Computed values

With r2SCAN, we obtain for ZnNi2TeO6 [R3] a volume of 10.5 Å³ per atom.

Calculations on Mn₂BeB₂ [I4₁/amd, No. 141] with r2SCAN yield a volume of 8.3 Å³ per atom.

With the Bethe-Salpeter equation (on r2SCAN's bands), we obtain for zavaritskite (BiOF) [P4/nmm] a binding energy of the lowest singlet exciton by the Bethe-Salpeter equation of 0.292 eV, a height of the first bright exciton above the lowest singlet of 246 meV and a height of the lowest singlet exciton above the lowest triplet of 53.9 meV.

Calculations on Sr5CdPb3 [P63/mcm] with r2SCAN yield a largest atomic moment of 0.10 μB, a magnetisation of 0.03 T, a size of the spin polarisation at Fermi level of 6 % and a lead of parallel spins over the best other order of 2 meV per magnetic atom.

With r2SCAN, we obtain for EuReB4 [Cmmm] a density of 9.88 g/cm³, an energy above competing phases of -11 meV/atom, a cohesive energy of 6.22 eV/atom and a states at Fermi level of 0.38 per eV per atom.

Calculations on Rb₂CuCoBr₆ [I4/mmm, No. 139] with HSE06 yield a theoretical least direct gap of 1.68 eV.

Calculations on Li₆NiCl₈ [Fm3̄m, No. 225] with r2SCAN+U yield a largest atomic moment of 1.68 μB, a magnetisation of 0.00 T and a lead of parallel spins over the best other order of -2 meV per magnetic atom.

With r2SCAN, we obtain for BaCaZn₂Si₂ [P6̄m2, No. 187] a formation energy of -0.47 eV per atom.